{"compound": "ordered Cd0.5Zn0.5Te(110) surface", "space_group": "I-42d", "system": "4.5 Å film", "method": "DFT-PBEsol", "electron affinity [eV]": 3.24}
{"compound": "Pb3GeSe4", "system": "sheet", "method": "DFT-PBE", "remark": "doubtful", "electron affinity [eV]": 3.06}
{"compound": "periclase (MgO)", "system": "(110) surface plane, 4.5 Å film", "method": "PBEsol+D3(BJ)", "electron affinity [eV]": 3.28, "measured": "MgO (Fm-3m): electron affinity = 1.2 eV"}
{"compound": "chalcopyrite Sb2SnZn(110) surface", "system": "4.5 Å film", "method": "DFT-PBE", "electron affinity [eV]": 4.26}
{"compound": "B2O3", "space_group": "R-3c", "system": "2D form, 1 layer", "method": "SCAN", "electron affinity [eV]": 1.32}
{"compound": "Al2In4Te3Se3", "system": "sheet", "method": "HSE06@PBE", "remark": "doubtful", "electron affinity [eV]": 3.68}
{"compound": "ordered PbS0.5Se0.5(110) surface", "space_group": "P4/mmm", "system": "9.0 Å film", "method": "HSEsol", "electron affinity [eV]": 3.63}
{"compound": "NbS3SeSn", "space_group": "Cm", "system": "2D form, 1 layer", "method": "rVV10", "electron affinity [eV]": 5.63}